BaTl₄ [C2/m] | r2SCAN | zz component of the Ba electric-field-gradient tensor in its principal axis system: 1.19 ×10²¹ V/m² | EFG asymmetry parameter η at the Ba site: 0.91 | Ba NQCC (absolute value): 6.81 MHz | highest-frequency Ba NQR line: 3.84 MHz
MgTa₂Ir₃ [P4/mmm] | r2SCAN | shortest Ta–Ir bond length: 2.69 angstrom | shortest Mg–Ir bond length: 2.75 angstrom
K₂Cu₂NpSe₄ [C2/m] | HSE06 | calculated direct gap Eg^dir: 1.41 eV
Hf3Pd12Ag [P4/mmm] | r2SCAN | unscreened intraband plasma energy: 3.75 eV | lowest bare plasma energy over all polarisations: 2.84 eV | lowest plasmon energy: 9.31 eV | absorptance averaged over the solar spectrum in the opaque limit: 46 % | fraction of daylight transmitted by a 10-nm-thick film: 10 % | spectral extent of optical hyperbolicity: 0.00 eV
spinel CdCr2S4 [Fd-3m] | r2SCAN | shear modulus G: 34.5 GPa | modulus of elasticity: 91.6 GPa | Poisson's ratio ν: 0.33 | density: 4.21 g/cm³ | bulk modulus: 89.3 GPa | A^U: 0.65; vs measured: density = 4.23 g/cm³ (spinel, experimental density)
SrRh6Ge3Si [P-6m2] | r2SCAN | occupation n_4d per Rh atom: 8.4 | centroid of the occupied Rh 4d PDOS (EF = 0): -2.61 eV | occupation n_4s per Ge atom: 1.4 | centroid of the occupied Ge 4s PDOS (EF = 0): -9.14 eV | occupation n_4p per Ge atom: 2.7 | centroid of the occupied Ge 4p PDOS (EF = 0): -3.74 eV
Sr₅Ga₂Al₃Sn [P-6m2] | r2SCAN | ρλ along the worst axis: 45.9 ×10⁻¹⁶ Ω m²
WCo₇ [Fm-3m] | r2SCAN | abs. cross section per particle volume (small sphere in water, 400–700 nm): 8.8 μm²/μm³ | abs. cross section per particle volume (small sphere in water, 700–1350 nm): 2.6 μm²/μm³
Ba₃Co₂O₈ [R-3m] | HSE06 | calculated VBM–CBM gap: 2.7 eV
Na3MnCr3S8 [R-3m] | r2SCAN | magnetic moment at the Mn site: 3.20 μ_B | magnetic moment at the Cr site: 2.77 μ_B
Cu2Au4Zn5 [P2/m] | r2SCAN | mean atomic volume: 15 Å³ per atom
ScAmO₃ [Pnma] | r2SCAN | E_f: -3.5 eV atom⁻¹